Simulation summary

| formula | symmetry | functional | nearest neighbours (Zr–Zr) [Å] | nearest neighbours (Zr–Bi) [Å] |
|---|---|---|---|---|
| Bi3Zr5 | #193 | r2SCAN | 2.93 | 2.95 |